Computed values

At the DFT (PBEsol) level, InIr2Mo [P4/mmm] shows a compression modulus of 248 GPa.
At the PET-MAD-S 1.6 (machine-learned potential) level, HgMg2Se2Te [Cm] shows a compression modulus of 43 GPa.